{"formula": "hexagonal PtZn2Al", "sg": "#194", "case": "Ge at the Al position, 1 in every 8 substituted", "xc": "r2SCAN+SOC", "electronic density of states near the Fermi level (within about 0.4 eV) [states/eV per atom]": 0.196}
{"formula": "L21 NbRu2Al", "xc": "r2SCAN meta-GGA", "electronic density of states near the Fermi level (within about 0.4 eV) [states/eV per atom]": 0.075}
{"formula": "Pt5TlAs", "sg": "P4/mmm", "case": "neutral As vacancy, 28-atom cell", "xc": "mTASK", "electronic density of states near the Fermi level (within about 0.4 eV) [states/eV per atom]": 0.533}
{"formula": "trigonal Ca3AuIn3Ge2", "sg": "#157", "case": "neutral Au-on-In antisite, supercell size: 27 atoms", "xc": "HSE06 hybrid DFT", "electronic density of states near the Fermi level (within about 0.4 eV) [states/eV per atom]": 0.208}
{"formula": "monoclinic ZrTi4Mn", "sg": "#12", "xc": "DFT (PBEsol)", "electronic density of states near the Fermi level (within about 0.4 eV) [states/eV per atom]": 1.031, "shear modulus (VRH average) [GPa]": 56.57, "VRH Young's modulus [GPa]": 147.9, "νH": 0.308}
{"formula": "monoclinic Ti3NbGe5Si3", "sg": "#3", "case": "Zn at the Ge position (next to 4 Ge, 1 Nb, 5 Si and 4 Ti), 1 in every 15 substituted", "xc": "optB86b-vdW", "electronic density of states near the Fermi level (within about 0.4 eV) [states/eV per atom]": 0.369}
{"formula": "Si11C", "sg": "P-4m2", "case": "neutral Cu interstitial, 48-atom cell", "xc": "GFN1-xTB (tight binding)", "electronic density of states near the Fermi level (within about 0.4 eV) [states/eV per atom]": 0.194}
{"formula": "trigonal ZrSnS3Te", "sg": "#156", "case": "neutral Li interstitial, supercell size: 24 atoms", "xc": "DFT-LDA", "electronic density of states near the Fermi level (within about 0.4 eV) [states/eV per atom]": 0.261}
{"formula": "A15 Mo3Ge", "sg": "Pm-3n", "case": "Bi substituting for Mo, 1 in 24", "xc": "HSE06 hybrid DFT", "electronic density of states near the Fermi level (within about 0.4 eV) [states/eV per atom]": 0.428}
{"formula": "Zr2Al2Si2C5", "sg": "R-3m", "case": "neutral Al vacancy, 33-atom cell", "xc": "r2SCAN meta-GGA", "electronic density of states near the Fermi level (within about 0.4 eV) [states/eV per atom]": 0.225}
{"formula": "Fe7B3", "sg": "P63mc", "case": "neutral C interstitial, 40-atom cell", "xc": "DFT-LDA", "electronic density of states near the Fermi level (within about 0.4 eV) [states/eV per atom]": 0.983, "spin polarization ratio near the Fermi energy [%]": -21.00, "net spin magnetization integrated over the cell [Bohr magnetons]": 45.6, "highest spin magnetic moment among all atomic sites [Bohr magnetons]": 1.893}
{"formula": "La2Ni4AuSb3", "sg": "P-4m2", "case": "neutral La vacancy, 30-atom cell", "xc": "r2SCAN+rVV10", "electronic density of states near the Fermi level (within about 0.4 eV) [states/eV per atom]": 0.609}
{"formula": "hexagonal CaPd4Al6", "sg": "#187", "case": "neutral interstitial Al, supercell size: 33 atoms", "xc": "AM05", "electronic density of states near the Fermi level (within about 0.4 eV) [states/eV per atom]": 0.324}
{"formula": "Nb2WAlC2", "sg": "P63mc", "case": "neutral W-on-Al antisite, 48-atom cell", "xc": "vdW-DF2", "electronic density of states near the Fermi level (within about 0.4 eV) [states/eV per atom]": 0.419}
{"formula": "CoSi4", "sg": "P3121", "case": "neutral Si vacancy (site 2 of 3), 30-atom cell", "xc": "DFT (PBEsol)", "remark": "doubtful: the average over energy may be far from the value at the Fermi level itself, and can even change the other way", "electronic density of states near the Fermi level (within about 0.4 eV) [states/eV per atom]": 0.292}
{"formula": "tetragonal HfFePd6", "sg": "#123", "xc": "DFT-LDA", "electronic density of states near the Fermi level (within about 0.4 eV) [states/eV per atom]": 0.724, "spin polarization ratio near the Fermi energy [%]": -31.93, "highest spin magnetic moment among all atomic sites [Bohr magnetons]": 3.333}